gaseous MoMe(CO)3, name: tricarbonyl(methyl)molybdenum by B2GP-PLYP-D3(BJ)//ωB97X-D3(BJ) (remark: not checked against measurements) → vertical ionization energy 7.88 eV, adiabatic ionization energy 7.30 eV, vertical electron affinity 2.63 eV, adiabatic electron affinity 3.06 eV, anion vertical detachment energy 3.33 eV
unmodified (-111) face of monoclinic-phase HfO2, ligand transfer O* + BF3 → O-BF2* + F*, which hands F to a top Hf atom (originally bonded to 6 O), A = 1.31 nm² per surface cell by HSE06-D3(BJ)//r2SCAN+rVV10 (remark: not checked against measurements; a higher saddle may lie on the way; the saddle covers only a later part of the step; the saddle covers only part of the step) → reverse barrier 0.03 eV